DFT results

Al_Si in 3C-SiC was studied in HSE06 + a hydrogenic model with r2SCAN's band mass (remark: not checked against measurements), where its transition level above valence band (0/-1) equals 0.18 eV and its transition level below conduction band (0/-1) equals 2.05 eV. Experimentally, SiC (3C, F-43m) has a defect level above the valence band of 200 meV (for Al, acceptor, approximate value, Hall effect). Experimentally, SiC (β, F-43m) has a defect level above the valence band of 200 meV (for Al, acceptor).

Hg_Hf in baddeleyite-type HfO2 (in its lowest form at each charge) was studied in DD-r2SCAN (remark: not checked against measurements), where its transition level above valence band (-1/-2) equals 1.83 eV, its pressure coefficient of the transition level's height above the valence band (-1/-2) equals 15 meV/GPa and its pressure coefficient of the transition level's depth below the conduction band (-1/-2) equals -7 meV/GPa.

Interstitial Fe in β-Si3N4 in P63/m (net spin 3 μB at charge +1 and 2 μB at charge 0) was studied in r²SCAN (remark: this method missed its lab check), where its transition level above valence band (+1/0) equals 3.63 eV and its transition level below conduction band (+1/0) equals 1.36 eV.

Au_Si in Si (in its lowest form at each charge) was studied in r²SCAN (remark: the spin is unsure), where its transition level above valence band (0/-1) equals 0.46 eV, its pressure coefficient of the transition level's height above the valence band (0/-1) equals -2 meV/GPa and its pressure coefficient of the transition level's depth below the conduction band (0/-1) equals -16 meV/GPa. Experiment gives Si (Fd-3m) a defect level above the valence band of 0.62 eV (for Au, acceptor).

Within dielectric-dependent range-separated hybrid r2SCAN, the intralayer W interstitial in freestanding monolayer 2H-WS2 under 4% biaxial tensile strain (remark: such values missed their lab check) is found to have a transition level above valence band (+1/0) of 0.33 eV, a transition level below conduction band (+1/0) of 1.58 eV and a transition level relative to the vacuum level (+1/0) of -5.84 eV.

Ru on Zr's site in monoclinic ZrO2 in P21/c was studied in HSE (remark: not converged with the cell's size; less sure for a partly filled d or f shell; a charge may not be stable; the carriers may be the host's own; the host's gap may be too narrow), where its transition level above valence band (+3/+2) equals 0.10 eV and its transition level below conduction band (+3/+2) equals 5.17 eV.

Within DD-r2SCAN, O on N's site next to a vacancy of Ga in wurtzite GaN in P63mc (in its lowest form at each charge) (remark: not checked against measurements) is found to have a transition level above valence band (-1/-2) of 2.18 eV, a pressure coefficient of the transition level's height above the valence band (-1/-2) of 3 meV/GPa and a pressure coefficient of the transition level's depth below the conduction band (-1/-2) of 35 meV/GPa.